DFT results

- Ru6MoSi6 (P6/mmm): GGA-PBEsol volume 14 Å³ per atom
- Ni (Fm-3m): revPBE elastic constant C12 147.5 GPa, elastic constant C44 125.5 GPa, largest spin moment on one atom 0.660 μB [experimental value: C12 147.3 GPa (single crystal, 293 K, adiabatic), C44 122 GPa (single crystal, 298 K, zero magnetic field), ordered moment 0.6 μB (fcc, for Ni, 0 K, neutron diffraction)]
- BaPbHf2O6 (P4/mmm): HSE06@PBE calculated band gap 4.9 eV
- HfVSe2Te2, sheet, -1% uniaxial strain along a shortest lattice vector: PET-OMat-S (machine-learned potential) energy relative to the unstrained cell 0.545 meV/atom, uniaxial stress, positive in tension -0.449 N/m
- ordered Ba0.5Sr0.5ZrO3 (No. 123): r²SCAN bulk modulus 165 GPa
- BaBiFeO6Pb (No. 216): GGA-PBEsol net magnetic moment 0.3 μB per atom
- Cs2F6FeNa (No. 225): PBE+U lowest optical phonon at the zone centre (negative if imaginary) 79.04 cm⁻¹
- Ca3ZnO4 (R-3m): MACE-MPA-0 (machine-learned potential) (remark: without LO-TO splitting) highest zone-center phonon frequency 536 cm⁻¹
- SrTiO3 (P63/mmc), +3.6% biaxial strain in the (0001) plane: PBE0 calculated smallest direct gap 3.865 eV [experimental value: unstrained SrTiO3 (cubic perovskite): smallest direct gap 3.75 eV (298 K, Gamma-Gamma)]
- ordered NaTa0.5Nb0.5O3 (No. 146), +1% axial strain in the [0001] direction: GGA-PBE (remark: doubtful) hole mass (harmonic mean over directions) 3.164 m_e
- ordered Sn0.5Ge0.5Se (No. 26), +1% axial strain in the [100] direction: rev-vdW-DF2 longest distance from Sn to its first shell of neighbours 2.835 Å, mean transverse strain -0.390 %
- MoS4Ta, two-dimensional crystal: RPBE work function 5.8 eV